DFT results

DFT (r2SCAN) predicts that half-Heusler ErNiSb [F-43m] has a largest shear thickness coupling k2 of 1.1 %, a largest clamped film e31f of 0.39 C/m² and a largest harvesting figure of 0.87 GPa.

DFT (r2SCAN) gives F5 K2 Y1 [Pnma] (for T = 300 K) a frequency below which heat is carried in 100 nm grains (50%) of 53 cm-1 and a frequency below which heat is carried in 100 nm grains (90%) of 232 cm-1.

r2SCAN+rVV10 gives Se5 Te1 [C2] (for T = 600 K) a frequency below which heat is carried in 100 nm grains (50%) of 36 cm-1 and a frequency below which heat is carried in 100 nm grains (90%) of 92 cm-1.

r2SCAN+rVV10 gives WMo3Se2S6 [P-6m2] a mean phonon frequency (W) of 173 cm-1, a mean phonon frequency (Mo) of 243 cm-1, a mean phonon frequency (Se) of 198 cm-1 and a mean phonon frequency (S) of 322 cm-1.

DFT (r2SCAN) predicts that ZrRhSb [F-43m] has an electron Frohlich coupling of 0.550, an electron polaron binding of 17 meV, an electron polaron mass of 1.7 m_e, a hole Frohlich coupling of 0.340, a hole polaron binding of 10 meV and a hole polaron mass of 0.63 m_e.

DFT (r2SCAN) predicts that As2 La1 P3 [P2_1/m] has a mean phonon frequency (La) of 99 cm-1, a mean phonon frequency (As) of 150 cm-1 and a mean phonon frequency (P) of 290 cm-1.

DFT (r2SCAN) gives B2 C2 Mg1 [Pnnm] a highest mode slope of 4.9 cm-1/GPa, a highest mode Gruneisen parameter of 0.52, a least Gruneisen parameter of modes from 50 cm-1 of 0.13 and a bulk modulus of 123 GPa.

DFT (r2SCAN) predicts that As2 Fe2 Sr1 [I4/mmm] has a rms displacement along one axis at 0 K (Sr) of 0.047 Å, a rms displacement along one axis at 0 K (Fe) of 0.045 Å and a rms displacement along one axis at 0 K (As) of 0.042 Å.